First-principles data

- (001) Ga(NH₂)F₂ surface (space group Pnma), against: InP: HSE06, as a correction to r²SCAN+rVV10 ionisation energy by HSE06 9.37 eV, electron affinity by HSE06 2.78 eV
- (0001) Ni₂TiRe₂TeO₁₄ surface (space group P3̄1c): HSE06, as a correction to r²SCAN+U+rVV10 ionisation energy by HSE06 9.94 eV, electron affinity by HSE06 at the most stable face 6.19 eV